According to HSE06, interstitial In (In_i) in monoclinic ZrO2 [P21/c] (minimum-energy geometry along the jump path) (remark: a rival form or path lies close; not checked against measurements) has a lowest principal value of the elastic dipole (positive if it expands the crystal) (charge +3, Fermi level at the valence band top) of 7.0 eV, a middle principal value of the elastic dipole (positive if it expands the crystal) (charge +3, Fermi level at the valence band top) of 23.5 eV and a highest principal value of the elastic dipole (positive if it expands the crystal) (charge +3, Fermi level at the valence band top) of 28.7 eV.
According to DD-r²SCAN, C on N's site next to a vacancy of N in wurtzite AlN [P63mc] (in its lowest form at each charge) (remark: not checked against measurements) has a lowest principal value of the elastic dipole (positive if it expands the crystal) (charge 0) of 1.5 eV, a middle principal value of the elastic dipole (positive if it expands the crystal) (charge 0) of 4.5 eV and a highest principal value of the elastic dipole (positive if it expands the crystal) (charge 0) of 6.2 eV.
According to DD-r²SCAN, a Nb dopant on a Si site (Nb_Si) in alpha-quartz SiO2 [P3221] (lowest formation energy configuration for each q) (remark: the supercell may bias an open shell's anisotropy; not checked against measurements) has a lowest principal value of the elastic dipole (positive if it expands the crystal) (charge 0) of 0.5 eV, a middle principal value of the elastic dipole (positive if it expands the crystal) (charge 0) of 3.0 eV and a highest principal value of the elastic dipole (positive if it expands the crystal) (charge 0) of 8.2 eV.
At the DD-r²SCAN level, an oxygen divacancy (V_O–V_O) in β-Ga2O3 [C2/m] (lowest formation energy configuration for each q) (remark: not checked against measurements) shows a lowest principal value of the elastic dipole (positive if it expands the crystal) (charge +2, Fermi level at the valence band top) of -7.4 eV, a middle principal value of the elastic dipole (positive if it expands the crystal) (charge +2, Fermi level at the valence band top) of 0.7 eV and a highest principal value of the elastic dipole (positive if it expands the crystal) (charge +2, Fermi level at the valence band top) of 5.9 eV.
According to r2SCAN, a Zn dopant on a Ga site (Zn_Ga) in GaN (lowest formation energy configuration for each q) (remark: not checked against measurements) has a lowest principal value of the elastic dipole (positive if it expands the crystal) (charge 0) of -2.3 eV, a middle principal value of the elastic dipole (positive if it expands the crystal) (charge 0) of 3.2 eV and a highest principal value of the elastic dipole (positive if it expands the crystal) (charge 0) of 3.6 eV.
According to r2SCAN, interstitial Fe (Fe_i) in monoclinic HfO2 (minimum-energy geometry along the jump path) (remark: a rival form or path lies close; the supercell may bias an open shell's anisotropy; not checked against measurements) has a lowest principal value of the elastic dipole (positive if it expands the crystal) (charge +3, Fermi level at the valence band top) of 2.9 eV, a middle principal value of the elastic dipole (positive if it expands the crystal) (charge +3, Fermi level at the valence band top) of 9.3 eV and a highest principal value of the elastic dipole (positive if it expands the crystal) (charge +3, Fermi level at the valence band top) of 17.7 eV.
According to HSE06, the complex formed by an As dopant on a Si site and a B dopant on a Si site (As_Si–B_Si) in 4H-SiC [P63mc] (lowest formation energy configuration for each q) (remark: not checked against measurements) has a lowest principal value of the elastic dipole (positive if it expands the crystal) (charge 0) of -7.0 eV, a middle principal value of the elastic dipole (positive if it expands the crystal) (charge 0) of -7.0 eV and a highest principal value of the elastic dipole (positive if it expands the crystal) (charge 0) of -6.4 eV.
According to HSE06, the complex formed by a C dopant on a Si site and interstitial H (C_Si–H_i) in β-Si3N4 (lowest formation energy configuration for each q) (remark: not checked against measurements) has a lowest principal value of the elastic dipole (positive if it expands the crystal) (charge +1, Fermi level at the valence band top) of -16.9 eV, a middle principal value of the elastic dipole (positive if it expands the crystal) (charge +1, Fermi level at the valence band top) of -6.5 eV and a highest principal value of the elastic dipole (positive if it expands the crystal) (charge +1, Fermi level at the valence band top) of 7.6 eV.
At the HSE06 level, the complex formed by a B substitutional and a Te substitutional (B_Si–Te_Si) in Si (lowest formation energy configuration for each q) shows a lowest principal value of the elastic dipole (positive if it expands the crystal) (charge +1, Fermi level at the valence band top) of -3.1 eV, a middle principal value of the elastic dipole (positive if it expands the crystal) (charge +1, Fermi level at the valence band top) of -3.1 eV and a highest principal value of the elastic dipole (positive if it expands the crystal) (charge +1, Fermi level at the valence band top) of -1.0 eV.
According to DD-r²SCAN, interstitial Co (Co_i) in alpha-Al2O3 (lowest formation energy configuration for each q) (remark: the supercell may bias an open shell's anisotropy; not checked against measurements) has a lowest principal value of the elastic dipole (positive if it expands the crystal) (charge +1, Fermi level at the valence band top) of 11.2 eV, a middle principal value of the elastic dipole (positive if it expands the crystal) (charge +1, Fermi level at the valence band top) of 11.2 eV and a highest principal value of the elastic dipole (positive if it expands the crystal) (charge +1, Fermi level at the valence band top) of 27.7 eV.
At the r2SCAN level, a W dopant on a Ga site (W_Ga) in ZnGaInO4 [P2/m] (ordered cation arrangement, most stable geometry at each charge q) (remark: not checked against measurements) shows a lowest principal value of the elastic dipole (positive if it expands the crystal) (charge +3, Fermi level at the valence band top) of 9.2 eV, a middle principal value of the elastic dipole (positive if it expands the crystal) (charge +3, Fermi level at the valence band top) of 14.0 eV and a highest principal value of the elastic dipole (positive if it expands the crystal) (charge +3, Fermi level at the valence band top) of 26.6 eV.
According to HSE06, substitutional K on the Zn site in wurtzite zinc(II) oxide [P6<sub>3</sub>mc, hexagonal] (most favourable atomic arrangement for each defect charge) (remark: not checked against measurements) has a lowest principal value of the elastic dipole (positive if it expands the crystal) (charge 0) of 12.2 eV, a middle principal value of the elastic dipole (positive if it expands the crystal) (charge 0) of 13.1 eV and a highest principal value of the elastic dipole (positive if it expands the crystal) (charge 0) of 14.4 eV.